formula & space group & system & method & remark & result & lab value \\
\hline
TaGe2 & P6222 & at 5 GPa & HSE12s & - & DOS within ~0.2 eV of E$_{F}$ 0.310 states/eV per atom & - \\
CdP2 & P63/mmc & - & r2SCAN & - & DOS within ~0.2 eV of E$_{F}$ 0.146 states/eV per atom & - \\
NiNbP$_{2}$ & P6$_{3}$/mmc, #194 & at the lattice parameters of NiMoP$_{2}$ & LDA & - & DOS within ~0.2 eV of E$_{F}$ 0.378 states/eV per atom & - \\
MnPd$_{2}$ & C2/m, #12 & - & PBEsol & not the ground state & DOS within ~0.2 eV of E$_{F}$ 0.574 states/eV per atom; spin polarization near the Fermi level 7.24 %; arithmetic mean of the Voigt and Reuss shear moduli 63.55 GPa; Young's modulus E in the Hill approximation 169.2 GPa; maximum atom-resolved spin moment 3.916 μB; Poisson's ratio (Hill) 0.331 & MnPd2 (orthorhombic, Pnma): ordered moment = 4 μB (powder, for Mn, sample with 32 at% Mn, neutron diffraction) \\
CdTi$_{4}$SnC$_{2}$ & P-6m2, #187 & - & r2SCAN & - & DOS within ~0.2 eV of E$_{F}$ 0.354 states/eV per atom & - \\
SrIrNiZn & R3m, #160 & - & LDA & - & DOS within ~0.2 eV of E$_{F}$ 0.566 states/eV per atom; average electron speed at the Fermi level 3.568 10⁵ m/s & - \\
In2H2IBr3 & P3m1 & - & SG4 & - & DOS within ~0.2 eV of E$_{F}$ 0.193 states/eV per atom & - \\
Ba$_{2}$GeAl & R3m, #160 & - & PBEsol & - & DOS within ~0.2 eV of E$_{F}$ 0.889 states/eV per atom; average electron speed at the Fermi level 3.023 10⁵ m/s; arithmetic mean of the Voigt and Reuss shear moduli 10.35 GPa; Young's modulus E in the Hill approximation 26.51 GPa; elastic stiffness constant C$_{11}$ 56.27 GPa; elastic stiffness constant C$_{12}$ 15.44 GPa & - \\
Ta3MoO6 & R3 & on the lattice of V3MoO6 & r2SCAN & - & DOS within ~0.2 eV of E$_{F}$ 0.512 states/eV per atom & - \\
Pt$_{3}$Ru$_{3}$GeSi$_{2}$ & P-62m, #189 & - & r2SCAN+SOC & - & DOS within ~0.2 eV of E$_{F}$ 0.758 states/eV per atom & - \\
ScGe$_{2}$ & Cmcm, #63 & - & HSE12s & - & DOS within ~0.2 eV of E$_{F}$ 0.338 states/eV per atom & - \\
Ti$_{2}$Cr & Cmcm, #63 & [010] axis strained uniaxially by -2.4% & r2SCAN & - & DOS within ~0.2 eV of E$_{F}$ 1.249 states/eV per atom; total energy per atom referenced to zero strain 3.300 meV atom⁻¹; uniaxial stress (tension positive) -3.105 GPa & - \\
TiZnAl$_{2}$ & I4/mmm, #139 & - & HSE06 & - & DOS within ~0.2 eV of E$_{F}$ 0.602 states/eV per atom; average electron speed at the Fermi level 5.053 10⁵ m/s & - \\
Ti$_{2}$NbCu$_{3}$ & P-6m2, #187 & - & MS0 & - & DOS within ~0.2 eV of E$_{F}$ 1.008 states/eV per atom & - \\
TaTi$_{3}$CN$_{3}$ & P-6m2, #187 & - & LDA & doubtful & DOS within ~0.2 eV of E$_{F}$ 0.477 states/eV per atom & - \\
NiB & I41/amd & - & r2SCAN-L & - & DOS within ~0.2 eV of E$_{F}$ 0.591 states/eV per atom & - \\
Ca$_{2}$AgSi & Fm-3m, #225 & - & r2SCAN & - & DOS within ~0.2 eV of E$_{F}$ 0.398 states/eV per atom; average electron speed at the Fermi level 5.475 10⁵ m/s; arithmetic mean of the Voigt and Reuss shear moduli 23.41 GPa; Young's modulus E in the Hill approximation 60.59 GPa; elastic stiffness constant C$_{11}$ 63.80 GPa; elastic stiffness constant C$_{12}$ 41.60 GPa & - \\
TaW3 & P2/m & - & rMS-RPBEl & - & DOS within ~0.2 eV of E$_{F}$ 0.335 states/eV per atom; average electron speed at the Fermi level 7.899 10⁵ m/s & - \\
Ba2MnZn2P2O2 & I4/mmm & - & PBEsol & - & DOS within ~0.2 eV of E$_{F}$ 0.356 states/eV per atom; spin polarization near the Fermi level -72.18 %; maximum atom-resolved spin moment 3.724 μB & - \\
BaAu$_{5}$ & F-43m, #216 & - & PBEsol & - & DOS within ~0.2 eV of E$_{F}$ 0.443 states/eV per atom; Drude ħω_p (rms average over x, y and z) 4.026 eV; directionally averaged resistivity–mean free path product 19.33 10⁻¹⁶ Ω m² & - \\
Cu$_{2}$CdSiO$_{3}$Se & Cm, #8 & - & r2SCAN & - & DOS within ~0.2 eV of E$_{F}$ 0.132 states/eV per atom & - \\
Ti$_{5}$TaIr$_{2}$ & P-4m2, #115 & - & r2SCAN & - & DOS within ~0.2 eV of E$_{F}$ 1.119 states/eV per atom & - \\
In4NSb3 & Amm2 & - & HLE17 & - & DOS within ~0.2 eV of E$_{F}$ 0.305 states/eV per atom & - \\
Ag$_{3}$BiSe$_{4}$ & P-43m, #215 & - & PBEsol & - & DOS within ~0.2 eV of E$_{F}$ 0.614 states/eV per atom; arithmetic mean of the Voigt and Reuss shear moduli 8.22 GPa; Young's modulus E in the Hill approximation 23.48 GPa; elastic stiffness constant C$_{11}$ 60.66 GPa; elastic stiffness constant C$_{12}$ 51.72 GPa; elastic stiffness constant C$_{44}$ 12.35 GPa & - \\